Computed values

[HSE06 on r²SCAN geometries] amorphous indium gallium zinc oxide with an atomic ratio of In:Ga:Zn = 1:4:1, Ga atom (bonded to 4 O; 3.07 Å from the defect) at an O vacancy (charge +2; the missing O was bonded to 1 In and 2 Ga; nearest metals Ga at 2.6 Å, In at 2.7 Å, Ga at 3.1 Å, Ga at 3.3 Å and Zn at 3.4 Å) (remark: such values missed their lab check; a learned potential made the glass; includes a lasting rearrangement of the glass): ⁷¹Ga quadrupole coupling constant (C_Q) = 12.5 MHz
[r²SCAN-D4//ωB97X-D3(BJ)] gaseous VO(OMe)2, name: dimethoxooxovanadium (remark: not checked against measurements): vertical ionization potential = 7.99 eV, IP_ad = 7.77 eV, vertical EA = 0.51 eV, adiabatic electron affinity = 0.90 eV, anion VDE = 1.41 eV
[r²SCAN+rVV10//rev-vdW-DF2] atomic O adlayer on Si-terminated C49-TiSi2(021) (a < c < b), supercell area of 1.36 nm² (remark: not checked against measurements): ΔEf per adsorbate at 0.7 nm^-2 vs. O2(g), mean = -3.77 eV, ΔEf per adsorbate at 2.2 nm^-2 vs. O2(g), mean = -3.80 eV, ΔEf per adsorbate at 3.7 nm^-2 vs. O2(g), mean = -3.79 eV
[LAK on r²SCAN geometries] amorphous oxide of In and Ga in the atomic ratio 1:5, O atom (bonded to 2 In and 2 Ga; to 1 In and 2 Ga without the defect; 3.86 Å from the defect) at an O vacancy holding one H (charge +1; as H on metal; the missing O was bonded to 3 Ga; nearest metals Ga at 2.0 Å, Ga at 2.2 Å, Ga at 2.7 Å, Ga at 3.0 Å and Ga at 3.3 Å) (remark: such values missed their lab check; a learned potential made the glass; includes a lasting rearrangement of the glass; the sign means little, as η is near 1): ¹⁷O C_Q = -1.79 MHz
[DFT-r2SCAN] the (701)[010] symmetric tilt grain boundary in β-Sn (remark: r2SCAN puts another bulk phase lower; may depend on the cell's size; the boundary is a wide layer): closest Sn-Sn contact distance = 2.97 angstrom
[ωB97M-V//ωB97X-D3(BJ)] gas-phase electron-impact dissociative ionization AlH3(C2H4) + e⁻ → C2H4⁺ + AlH3 + 2e⁻ (remark: not checked against measurements): thermochemical threshold at 0 K = 10.67 eV
[DD-RSH-CAM] rhombohedral YOF, Mo_Y (remark: less sure for a partly filled d or f shell; the host's gap may be too wide): trap level Et − Ev (0/1-) = 5.86 eV, trap depth Ec − Et (0/1-) = 2.66 eV, trap level Et − Ev (1-/2-) = 6.88 eV, trap depth Ec − Et (1-/2-) = 1.64 eV
[DFT-HSE06] monoclinic HfO2, Au_i diffusion, path: the lowest for long-range travel, charge +3 (remark: a rival form or path lies close; not checked against measurements): migration volume (positive if pressure raises the barrier) = 6.2 Å3, strain derivative of the migration barrier for biaxial strain in the (001) plane (tensile positive) = -66 meV/%, dE_m/dε (uniaxial stress ∥ [100], tensile ε > 0) = 95 meV/%
[optB88-vdW//rev-vdW-DF2] IrCl(CO)3* → IrCl(CO)2* + CO* on Si-terminated IrSi(011) (b < a < c) (remark: this method puts whole depositions too far uphill): ΔEr (each adsorbed species calculated separately) = -0.44 eV
[LAK + Landauer transport] Ag_Si substitutional defect at the (110) twin boundary of MnP-type NiSi, solute coverage 2.94 atoms/nm² (remark: the same calculation in r2SCAN missed its lab check on pure metals' clean boundaries; may not be converged): added area-specific resistance vs. the undoped boundary = 0.73 fΩ m², resistance–area product (RA) = 1.91 fΩ m², average electron reflection coefficient = 53.4 %, Landauer conductance per unit cross-sectional area = 0.2792 ×10¹⁵ S/m²
[ωB97X-D3(BJ)] product complex of the gas-phase reaction HfCp2Cl2 + Si(NH2)3 → HfCp2Cl + SiCl(NH2)3, doublet; second reactant: a molecular model of a K centre, which is a threefold Si with an unpaired electron; surface modeled: silicon nitride: entropy relative to the separated reactants at 298 K and 1 bar = -195.1 J/(mol K), length of the additional Hf-N bond between the two reactants = 2.41 angstrom, Hf-N Mayer bond order (extra bond between the reactants) = 0.37, overall charge on the first reactant's atoms by Hirshfeld (stockholder) partitioning = -0.33 e, net spin population on the first reactant fragment = 0.96
[PBE0-D3(BJ) on r²SCAN+rVV10 geometries] borophosphosilicate glass with a 3:2:14 molar ratio of boron to phosphorus to silicon (model composition Si28B6P4O75), reaction P-O + HF → P-F + H-O of one molecule with one P-O bond, for cleavage of one typical 1.56 Å bond between the P under attack (bound to 4 O) and the departing O (bound to 1 P and 1 Si, bond angle 134°) (remark: the glass is a bond-switching model): calculated zone-center band gap of the bare supercell before adding the molecule = 7.73 eV, calculated supercell band gap at Γ with the unreacted molecule nearby = 7.81 eV, calculated band gap Eg of the simulation cell (Γ point, product) = 7.86 eV
[rev-vdW-DF2] SiCl2* → SiCl* + Cl* on the Si-terminated (10-11) surface of hexagonal MoSi2 (remark: the saddle has no imaginary mode on a rigid slab; the surface itself rearranges): breaking Cl-Si bond distance at the TS = 2.44 angstrom, net charge on the adsorbate at the saddle point (Bader partitioning) = -0.42 e, ZPVE correction to the forward barrier height = -0.01 eV
[HSE06-D3(BJ)//r²SCAN+rVV10] amorphous SiO2 with 4.1 OH/nm², full inhibitor layer of ethanol (bound by EtOH + OH* → C2H5O* + H2O), 1.45 nm² slab cell, inhibitor loading 3.4 molecules/nm² (remark: r2SCAN+rVV10 missed its lab check on layers' densities and losses; one patch of a glass that a learned potential made; the slab has a lower form; this layer may not form): mean reaction energy, ΔE_rxn, per molecule = -0.12 eV, reaction energy of putting back the most weakly held molecule = 0.00 eV
[HSE06 on r²SCAN geometries] amorphous In-Ga-Zn oxide (In:Ga:Zn = 1:3:2), O atom (bonded to 2 In and 1 Ga; 2.89 Å from the defect) at interstitial H (charge -1; as a hydroxyl; nearest metals Zn at 2.3 Å, Ga at 2.4 Å, Ga at 2.4 Å, In at 2.8 Å and In at 3.2 Å) (remark: such values missed their lab check; a learned potential made the glass; metals trap two of the electrons, and in HSE06 such forms are almost never as stable as charge +1; includes a lasting rearrangement of the glass): ¹⁷O C_Q = 5.97 MHz
[r²SCAN+rVV10] a 5-atom Nb cluster on monolayer WSe2, lowest flat-lying form (remark: the program warned about an electronic state): minimum Nb–Nb distance within the cluster = 2.22 angstrom, nearest-neighbour distance to surface Se = 2.60 angstrom, Bader charge transfer from the cluster to the support (positive when the cluster loses electrons) = 1.11 e, net Hirshfeld spin moment of the cluster = 0.8 μB, adhesion energy relative to the free cluster frozen in its supported geometry (positive = bound) = 3.78 eV